Calculated properties

a mean-field microkinetic model on rev-vdW-DF2 (worse than guessing on published processes) gives thermal ALD of Ir on Ir(111) from IrCl3, then O2, then H2 (doses: 10 Pa for 2 s then 100 Pa for 10 s then 100 Pa for 10 s, with 5 s purges) (remark: this model missed its lab check; self-limited growth; growth may be false, as a reactant would probably just condense) a net growth per cycle (GPC) of Ir at 100 °C of 0.56 atoms/nm².